crystal & case & theory & result \\
\hline
aqueous species TaO(H$_{2}$SiO$_{4}$)(OH)$_{3}$(H$_{2}$O)²⁻ & distorted octahedral, singlet, ligand bound by 1 O, protonated at O ×2; ligand, in any protonation state: silicate & B3LYP-D4/C-PCM with no outer waters & oxygen–hydrogen bond length for the most positive hydrogen 0.968 Å; zero-point energy 267.1 kJ/mol; CN_Ta 6 \\
[Sc(C$_{2}$H$_{5}$O$_{7}$P$_{2}$)(H$_{2}$O)$_{4}$]⁰(aq) & pentagonal bipyramidal, singlet, ligand bound by 3 phosphoryl O, protonated at alcohol O and phosphoryl O; ligand, in any protonation state: 1-hydroxyethane-1,1-diphosphonate & B3LYP-D4/C-PCM with no outer waters & oxygen–hydrogen bond length for the most positive hydrogen 0.971 Å; zero-point energy 511.6 kJ/mol; CN_Sc 7 \\
Fe(C$_{2}$O$_{4}$)(OH)(H$_{2}$O)$_{3}$⁻ (aq) & octahedral, quintet, ligand bound by 2 carboxyl O; ligand, in any protonation state: oxalate & B3LYP-D4/C-PCM with no outer waters & oxygen–hydrogen bond length for the most positive hydrogen 0.970 Å; zero-point energy 285.7 kJ/mol; CN_Fe 6 \\
aqueous [Cr(C2HO4)(H2O)4]²⁺ & octahedral, quartet, ligand bound by 2 carboxyl O, protonated at carboxyl O; ligand, in any protonation state: oxalate & B3LYP-D4/C-PCM with no outer waters & oxygen–hydrogen bond length for the most positive hydrogen 0.983 Å; zero-point energy 370.0 kJ/mol; CN_Cr 6 \\